rev-vdW-DF2 gives the reaction Ir(cyclo[CCH₂CH₂CHCHCH₂CH₂CH])* → Ir* + cyclo[CCH₂CH₂CHCHCH₂CH₂CH]* on Ir(111) precovered with 3.9 N per nm² (simulation cell of 1.03 nm² in the surface plane) (remark: a lower path may have been missed; DFT didn't follow the whole path; the saddle is mainly another motion than the bond's breaking) a Ir-C distance in the transition state (breaking bond) of 3.22 Å, a magnitude of the transition state's imaginary frequency (rigid slab) of 89 cm-1, a net Bader charge on the adsorbate in the transition state of 0.02 e and a zero-point correction to the forward barrier of -0.06 eV.

r²SCAN predicts that a Zn atom (bonded to 4 O; 3.90 Å from the defect) at interstitial H (charge +1; as a hydroxyl; nearest metals Ga at 2.5 Å, In at 2.5 Å, Ga at 2.8 Å, Zn at 2.9 Å and In at 2.9 Å) in amorphous InGaZnO_x (In/Ga/Zn molar ratio 2/1/3) (remark: not checked against measurements; a learned potential made the glass; without the cell's charged background, about 0.2 eV higher per unit of positive charge; with the core hole its sign may differ) has an initial-state Zn 1s binding-energy shift (relative to its element's mean in the defect-free film) of 0.26 eV and an initial-state Zn 1s binding-energy shift (relative to the same atom without the defect) of 0.10 eV.

LAK on r²SCAN geometries gives an O atom (of a hydroxyl; neighbours Ga at 1.97 Å (which has 4 O), In at 2.21 Å (6 O), In at 2.42 Å (6 O); H at 0.995 Å; 1.0 Å from the defect) at interstitial H (charge +1; as a hydroxyl; nearest metals Ga at 2.3 Å, In at 2.6 Å, In at 2.6 Å, Ga at 2.7 Å and Ga at 2.7 Å) in amorphous In-Ga oxide (In:Ga = 1:2) (remark: such values missed their lab check; a learned potential made the glass) a quadrupole coupling C_Q of ¹⁷O of -4.13 MHz and a field-gradient asymmetry η of 0.49.

PBEsol on rescaled r²SCAN geometries predicts that a suspended (100)-oriented film, 0.5 nm in thickness, of Al₂Au in Fm-3m (3 atomic planes thick, aluminum outermost on each side) (remark: not checked against measurements) has an excess energy over the bulk crystal (0 K, surplus atoms referred to Al metal) of 0.699 eV/atom and an excess energy per nominal surface area (0 K, surplus atoms referred to Al metal) of 1.55 J/m².

HISS gives an N vacancy near the interface of pseudomorphic Al0.5Ga0.5N on GaN(0001) (6.1 Å into the GaN from interface 2, the N face, (000-1), of GaN against Al0.5Ga0.5N, at a site bonded to 4 Ga, Fermi level at the VBM of GaN, against N2 molecules) (remark: one site in one model; not checked against measurements) a formation energy (charge +3) of -0.70 eV, a formation energy (charge +2) of 0.23 eV, a formation energy (charge +1) of 1.09 eV, a formation energy (charge 0) of 4.70 eV and a formation energy (charge -1) of 8.36 eV.

HSE06 predicts that Mg on Si's site next to Si on N's site in β-Si3N4 in P63/m (charge 0, spin 1/2, on the N site with 3 Si at a mean 1.73 Å, about Cs symmetry, nucleus: Si with 3 N at 1.87 to 1.99 Å, part of the defect, 4.6 Å from the atom with the most spin) (remark: the isotropic part lacks core polarization) has an isotropic ²⁹Si hyperfine coupling a of -0.26 MHz and an axial ²⁹Si hyperfine coupling b (A∥ = a + 2b) of 0.16 MHz.

r²SCAN gives Ru segregated at the Σ9 (114)[1-10] symmetric tilt grain boundary in fcc Rh (solute on the Rh site 1.7 Å away from the interface plane, boundary area of 1.23 nm² per solute atom) (remark: this method missed its lab check) a segregation energy from a substitutional site in bulk Rh (negative if bound) of 0.01 eV.

PBEsol gives the band of the O-H stretch of OH bonded to two Hf (the higher in wavenumber of 2 such; one mode per cell) at the reacting site after the step O-HfCl3* + H2O → O-HfCl2(OH)* + HCl (earlier: HfCl4 binds at O-H and loses Cl as HCl) on amorphous HfO2 with 6.7 OH per nm² (1.2 nm² cell) (remark: not checked against measurements; one small patch, and a learned potential made the glass; the product may have lower forms) an infrared intensity (per cell, field normal to the surface) of 3.2 km/mol.